formula, symmetry, functional, effective mass of electrons [mₑ]
Gd2Mo3O12, P-421m, r²SCAN, 2.30
K4O(NO2)2, Ccce, r²SCAN, 23.00
Cu2VO3(PO4), Cm, r²SCAN, 7.50
triclinic SrZnFeP₂O₈, P1̄, r²SCAN+U, 0.87